[r²SCAN] orthorhombic CaZnSnAs₂ in Cmc2₁: Ca-site V_zz = 0.93 ×10²¹ V/m², Ca quadrupolar asymmetry parameter η_Q = 0.24, magnitude of e²qQ/h at the Ca site = 0.917 MHz, highest zero-field quadrupole resonance frequency of the Ca nuclei = 0.195 MHz, Zn-site V_zz = 3.81 ×10²¹ V/m², Zn quadrupolar asymmetry parameter η_Q = 0.41
[r²SCAN+rVV10] hexagonal Ca₃PdSn₃Bi₂ in P6̄2m: nearest-neighbour Pd–Sn distance = 2.85 Å, nearest-neighbour Ca–Pd distance = 3.10 Å, nearest-neighbour Sn–Bi distance = 3.21 Å
[r²SCAN] monoclinic W₂Mo₅Cr in P2/m: W 5d electron count per atom (filled states) = 4.8, centre of gravity of the occupied W 5d states with respect to the Fermi energy = -3.02 eV, Mo 4d electron count per atom (filled states) = 5.2, centre of gravity of the occupied Mo 4d states with respect to the Fermi energy = -2.95 eV, Cr 3d electron count per atom (filled states) = 5.0, centre of gravity of the occupied Cr 3d states with respect to the Fermi energy = -2.24 eV
[r²SCAN+U+rVV10] RbMgFe2Br8 in P1: average Rb Bader charge = 0.88 e, average Mg Bader charge = 1.71 e, average Fe Bader charge = 1.31 e, average Br Bader charge = -0.65 e